| Formula | Case | Functional | Remark | Result |
|---|---|---|---|---|
| amorphous HfO2 surface with an OH density of 6.7 nm⁻² | reaction C2F3O2* + H2O → CF3COOH + OH* at a full inhibitor layer of CF3COOH (bound by CF3COOH + OH* → C2O2F3* + H2O; 4.2 per nm²), slab cell with a surface area of 1.19 nm² | r²SCAN+rVV10 | one patch of a glass that a learned potential made | transition-state Bader charge of the reacting H atom 0.66 e |
| TiN (100), bare | reaction [C4H9S]* + InMe3 → Me* + [C4H9S]InMe2 (InMe3 = trimethylindium) at a full inhibitor layer of butanethiol (bound by BuSH → C4H9S* + ½ H2; 5.6 per nm²), less one molecule per cell,, 1.78 nm² supercell, gas pressure 10 Pa | transition-state theory on rev-vdW-DF2//r²SCAN+rVV10 | not checked against measurements; from a constrained structure, not a true saddle; the products lie above the transition state; the reference layer relaxed to a lower form; the top may be a constrained point on the way into the layer; with estimated vibrations | log10 of the reactive sticking coefficient at 250 °C -10.1 |
| pristine Ru(0001) | reaction Ru(EtCp)2 → C14H17Ru* + H* (by C-H scission; Ru(EtCp)2 = bis(ethylcyclopentadienyl)ruthenium) at a full inhibitor layer of p-toluidine (bound by toluidine → C7H8N* + ½ H2; 1.9 per nm²), less one molecule per cell,, slab cell with a surface area of 1.57 nm² | r²SCAN+rVV10 | - | transition-state Bader charge of the reacting Ru atom 0.11 e; transition-state Bader charge of the reacting C atom -0.29 e; transition-state Bader charge of the reacting H atom -0.04 e |
| bare Cu(111) | reaction AlHMe2 → AlHMe* + Me* (AlHMe2 = hydridodimethylaluminium) at a full inhibitor layer of butanethiol (bound by BuSH → C4H9S* + ½ H2; 6.1 per nm²), 1.48 nm² cell | rev-vdW-DF2//r²SCAN+rVV10 | not checked against measurements; from a constrained structure, not a true saddle; the inhibitors move aside, over an unknown barrier; the top may be a constrained point on the way into the layer | apparent barrier (transition state vs. separated reactants) 1.66 eV; shift of the transition-state energy by the inhibitor, inhibited less uninhibited surface, each at its best site 2.51 eV |
| amorphous SiO2 with 4.1 OH per nm² | reaction Mo(CO)6 → Mo(CO)5* + CO at a full inhibitor layer of octylphosphonic acid (bound by OctPO3H2 + OH* → PC8H18O3* + H2O; 4.1 per nm²), 1.45 nm² cell, gas at 10 Pa | transition-state theory on r²SCAN+rVV10 | not checked against measurements; from a constrained structure, not a true saddle; one patch of a glass that a learned potential made; the slab has a lower form; with estimated vibrations | log10(A / s⁻¹) for the reaction from the adsorbed state at 250 °C 12.1; log10 of the surface reaction rate constant relative to the adsorbed state, k in s⁻¹, T = 250 °C -45.7 |
| pristine W(110) | Mo(C6H6)2 adsorbed on a full inhibitor layer of butanethiol (bound by BuSH → C4H9S* + ½ H2; 6.1 per nm²), less one molecule per cell,, slab cell with a surface area of 1.48 nm² | rev-vdW-DF2//r²SCAN+rVV10 | not checked against measurements; a structure isn't fully relaxed; the reference layer relaxed to a lower form | ΔE_ads for the molecularly adsorbed state (negative = stable) -0.41 eV |